Computed values

r2SCAN predicts that an O atom (bonded to 3 Ga; 2.91 Å from the defect) at an O vacancy (charge 0; the missing O was bonded to 3 Ga; nearest metals Ga at 1.4 Å, Ga at 1.6 Å, Ga at 2.3 Å, Ga at 3.4 Å and Zn at 3.4 Å) in amorphous Ga-Zn oxide (Ga:Zn = 2:1) (remark: such values missed their lab check; a learned potential made the glass) has a C_Q(¹⁷O) of 5.25 MHz and an electric field gradient asymmetry parameter of 0.88.
HSE06-D3(BJ)//r2SCAN+rVV10 predicts that the reaction O-H* + Hf(MeCp)2Me2 → O-Hf(MeCp)Me2* + MeCpH (Hf(MeCp)2Me2 = dimethylbis(methylcyclopentadienyl)hafnium) on a-SiO$_{2}$ with a surface OH coverage of 4.1 per nm² (in-plane cell area 1.45 nm²) (remark: r2SCAN+rVV10 missed its lab check on barriers; one patch of a glass that a learned potential made; the saddle may be that of another motion; the slab has a lower form) has an E$_{a}$ from the adsorbed state of 1.39 eV and a ΔE$_{TS}$ (vs. separated reactants) of 0.17 eV.
harmonic transition-state theory on optB88-vdW//rev-vdW-DF2 gives the reaction of surface-bound MoF$_{6}$ with one hydrogen adatom that leaves MoF$_{5}$ and HF adsorbed on the Mo/N-terminated (001) face of beta-phase Mo$_{2}$N (remark: the same calculation in rev-vdW-DF2 missed its lab check on barriers; the saddle has no imaginary mode on a rigid slab; a lower path, on which other bonds change too, may exist) a base-10 logarithm of the per-site forward rate constant in s⁻¹ at 200 °C and unit coverages of -1.9, a base-10 logarithm of the per-site forward rate constant in s⁻¹ at 300 °C and unit coverages of 0.3 and a base-10 logarithm of the per-site forward rate constant in s⁻¹ at 400 °C and unit coverages of 1.8.
harmonic transition-state theory on r2SCAN+rVV10//rev-vdW-DF2 gives the loss of one H atom from adsorbed C$_{2}$H$_{2}$ to the Ru(0001) surface, leaving CHC* and H* (remark: the same calculation in rev-vdW-DF2 missed its lab check on barriers) a log10(k$_{1}$/s⁻¹), forward step, T = 200 °C of 7.6, a log10(k$_{1}$/s⁻¹), forward step, T = 300 °C of 8.6, a log10(k$_{1}$/s⁻¹), forward step, T = 400 °C of 9.4, a log10 of the reverse rate coefficient in s⁻¹ per surface site at 300 °C, for unit coverages of the reacting species of 6.4 and a log10 of the reactive sticking coefficient at 300 °C of 0.0.
LAK predicts that Rh$_{5}$Ca$_{2}$B$_{4}$ (space group Fmmm, #69) (r²SCAN geometry, a < b < c setting) has a Sharvin conductance per unit area through the (111) plane of 0.416 ×10¹⁵ S/m².
ωB97M-V//ωB97X-D3(BJ) predicts that the gas-phase dissociation SiMe2(OiPr) → SiMe(OiPr) + CH3 (remark: not checked against measurements) has a BDE(0 K) of 2.07 eV.
HSE06 on r2SCAN geometries predicts that an O atom (bonded to 1 In and 3 Zn; 2.68 Å from the defect) at interstitial H (charge +1; as a hydroxyl; nearest metals Zn at 2.5 Å, Zn at 2.5 Å, In at 2.6 Å, Zn at 2.7 Å and In at 2.7 Å) in amorphous In-Ga-Zn oxide (In:Ga:Zn = 1:1:4) (remark: such values missed their lab check; a learned potential made the glass; includes a lasting rearrangement of the glass) has a C_Q(¹⁷O) of 2.25 MHz.
r2SCAN+rVV10//rev-vdW-DF2 gives the reaction of adsorbed MoOCl$_{4}$ with adsorbed H to form adsorbed MoOCl$_{3}$ and adsorbed HCl on the Si-terminated (110) facet of Mo$_{5}$Si$_{3}$ (remark: the same calculation in rev-vdW-DF2 missed its lab check) an E$_{act}$ vs. separately adsorbed reactants of 2.22 eV.
scalar-relativistic CCSD(T) predicts that an isolated neutral Mg–Cl atom pair (lowest-energy state found, zero impact parameter, as a function of c.m. collision energy) (remark: not checked against measurements) has a minimum internuclear distance at a collision energy of 1 eV of 1.645 Å, a minimum internuclear distance at a collision energy of 3 eV of 1.569 Å, a minimum internuclear distance at a collision energy of 10 eV of 1.407 Å, a minimum internuclear distance at a collision energy of 30 eV of 1.174 Å, a minimum internuclear distance at a collision energy of 100 eV of 0.847 Å and a minimum internuclear distance at a collision energy of 300 eV of 0.609 Å.
HSE06 on r2SCAN+rVV10 geometries gives gadolinium- and titanium-doped Pca2_1 ZrO$_{2}$ with the two dopants on 6.25% and 3.12% of the cation sites respectively and 1.56% of the O sites vacant for charge compensation (cell relaxed to zero stress, single Zr$_{29}$Gd$_{2}$TiO$_{63}$ SQS, lowest-energy polarization inversion path found with no imposed uniformity, 32 f.u.) (remark: 4f levels left out) a theoretical electronic band gap (at the transition state) of 4.6 eV.
rev-vdW-DF2 predicts that AsH$_{3}$ on the bare RuAl(110) surface (adsorbed without dissociation, 1.00/nm²) (remark: at best metastable, as a reacted form is lower in r2SCAN+rVV10) has a shortest As_ads–Ru_surf bond distance of 2.44 Å.
ωB97M(2)//PBE0-D3(BJ) predicts that the gas-phase reaction In(OiPr)3 + H2S → In(OiPr)2(SH) + iPrOH (remark: not checked against measurements; the reactants first form a complex; the barrier from the reactants' complex may be much higher) has a single-step enthalpy of the transition state relative to separated reactants at 298 K of -40.1 kJ/mol.
r2SCAN+rVV10 gives the reaction [C2H3O2]* + HfCp(NMe2)3 → NMe2* + [C2H3O2]Hf(C5H5)(NMe2)2 (HfCp(NMe2)3 = (cyclopentadienyl)tris(dimethylamido)hafnium) at a full inhibitor layer of acetic acid (bound by AcOH + NH2* → C2H3O2* + NH3; 4.3 per nm²), less one molecule per cell, on amorphous Si3N4 with 4.3 NH2 and 4.3 NH per nm² (1.16 nm² cell) (remark: not checked against measurements; from a constrained structure, not a true saddle; its edge-sharing tetrahedra may be unusually reactive; one patch of a glass that a learned potential made; the slab has a lower form) a ΔE$_{TS}$ (vs. separated reactants) of 0.72 eV and an E$_{a}$ from the adsorbed state of 1.65 eV.
HSE06 on r2SCAN+rVV10 geometries predicts that a free-standing (101) film of 6 cation layers cut from polar orthorhombic (Pmn21) HfO2 (indexed on a 3.4 × 5.1 × 3.8 Å cell, 1×2 cell, with 1 × (O²⁻ added on the positive face and O²⁻ taken off on the negative face) per 52 Å² cell) (remark: not checked against measurements; includes the effect of the field from its faces' net charge; it may have no barrier to the lower form; only metastable) has a slab energy in excess of the bulk crystal divided by the total area of both surfaces of 1.740 J/m2 and a ΔE vs. bulk monoclinic (P21/c) of 608.6 meV per cation.
r2SCAN with a full core hole predicts that an O atom (neighbours In at 1.97 Å (which has 5 O), In at 2.08 Å (6 O), In at 2.12 Å (6 O); 3.8 Å from the defect) at an O vacancy (charge +2; the missing O was bonded to 3 In and 1 Zn; nearest metals In at 2.1 Å, Zn at 2.5 Å, In at 2.6 Å, In at 2.6 Å and In at 3.5 Å) in amorphous In-Zn-O with In:Zn = 1:1 (1 eV smearing, energy calibration from the experimental ZnO peak position) (remark: such values missed their lab check; a learned potential made the glass; includes a lasting rearrangement of the glass) has an O K-edge absorption threshold (taken at a cross-section of 0.25 Mb) of 531.10 eV, an O K-edge XAS centroid (528–548 eV) of 538.55 eV, an O K-edge XANES peak energy (peak 1 of 3) of 533.3 eV, a hν at the 2nd of 3 O K-edge absorption maxima of 538.3 eV and an energy position of peak 3 of 3 in the O K-edge absorption spectrum of 544.2 eV.
r2SCAN+rVV10 gives the reaction P=O + H2O → P(OH)-OH of one molecule with one P=O bond in phosphosilicate glass with one P to eight Si (modelled as Si32P4O74) (at one 1.46 Å bond picked as typical, with the attacked P bonded to 4 O, and the double bond's O to 1 P, in the product) (remark: the glass is a bond-switching model) a net Bader charge of the phosphorus atom under attack of 3.77 e, a QTAIM charge of the double-bond oxygen atom of -1.38 e, a net Bader charge on the reacting molecule's O of -1.41 e and a Bader charge on the transferred H atom of 0.62 e.
r2SCAN+rVV10 predicts that benzotriazole adsorbed on 4H-SiC(0001), with one OH on each top Si atom (adsorbed without dissociation, 1.02/nm²) (remark: an idealized termination) has a net Bader charge of the adsorbate of 0.02 e and a ΔE$_{vac}$ on adsorption of 0.00 eV.
r2SCAN+rVV10 + spin-orbit coupling gives N_Te defect in a free-standing 2H-WTe$_{2}$ monolayer (remark: such values missed their lab check) a (0/-) CTL above the VBM of 0.29 eV, a (0/-) CTL below the CBM of 0.57 eV and a CTL (0/-1) w.r.t. vacuum of -4.30 eV.
rev-vdW-DF2 gives the surface reaction ZnBr(ads) → Zn(ads) + Br(ads) on Mo(110) (remark: this method missed its lab check) a forward barrier E$_{a}$,fwd, referenced to the adsorbed reactant of 0.05 eV.
r2SCAN predicts that an O atom (neighbours Ga at 1.85 Å (which has 4 O), Ga at 1.96 Å (4 O), Zn at 2.00 Å (4 O); 2.29 Å from the defect) at an O vacancy (charge +2; the missing O was bonded to 1 In, 1 Ga and 1 Zn; nearest metals In at 1.9 Å, Zn at 2.0 Å, Ga at 2.5 Å, Ga at 3.1 Å and Ga at 3.3 Å) in amorphous InGaZnO$_{4}$ cooled from the melt at 270 K/ps (remark: not checked against measurements; a learned potential made the glass; without the cell's charged background, about 0.2 eV higher per unit of positive charge; with the core hole its sign may differ) has an O 1s XPS binding energy shift (initial-state approximation) referenced to the mean of all O sites in the defect-free film of 0.90 eV and a ΔE$_{B}$(O 1s, initial state) with respect to the same site in the defect-free cell of 0.80 eV.
r2SCAN+rVV10 gives the etch step HCl(g) → Cl (on 1 Zr) + H (on 1 O) (HCl splitting its H-Cl bond, starting over Zr and O) on fluorinated monoclinic ZrO2(-111), with 18.0 F per nm² (1.33 nm² cell) (remark: the saddle covers only a later part of the step; the surface is metastable, as it has a lower form) a Δμ$_{z}$ per cell (TS − initial surface, z pointing out of the surface) of -0.18 e Å.
B2GP-PLYP-D3(BJ)//ωB97X-D3(BJ) gives the unimolecular decomposition of BBr$_{2}$(SH)(g) to BBr(SH)(g) and Br(g) (remark: not checked against measurements) a BDE(0 K) of 4.18 eV.
r2SCAN predicts that an O atom (bonded to 4 In; 4.00 Å from the defect) at interstitial H (charge -1; as a hydroxyl; nearest metals In at 2.6 Å, Zn at 2.7 Å, In at 2.7 Å, In at 2.7 Å and Zn at 2.8 Å) in amorphous In-Zn oxide (In:Zn = 2:1) (remark: not checked against measurements; a learned potential made the glass; it may ionize in a larger cell; metals trap two of the electrons, and in HSE06 such forms are almost never as stable as charge +1; without the cell's charged background, about 0.2 eV higher per unit of positive charge; with the core hole its sign may differ) has an O 1s XPS binding energy shift (initial-state approximation) referenced to the mean of all O sites in the defect-free film of 0.17 eV and a ΔE$_{B}$(O 1s, initial state) with respect to the same site in the defect-free cell of 0.16 eV.
r2SCAN+rVV10 predicts that the reaction Si-O + H2S → Si-SH + H-O of one molecule with one Si-O bond in organosilicate glass (SiCOH) with two methyl groups to three Si (modelled as Si27C18O45H54) (at one 1.63 Å bond picked as typical, with the attacked Si bonded to 3 O and 1 C, and the leaving O to 2 Si at an angle of 148° to the bond) (remark: barely checked against measurements; the glass is a bond-switching model; probably about 0.2 eV too low, to judge by coupled cluster on molecules) has an energy of the activated complex relative to the free gas and the bare glass of 1.99 eV and an energy barrier relative to the most stable pre-reaction complex at the bond of 2.02 eV.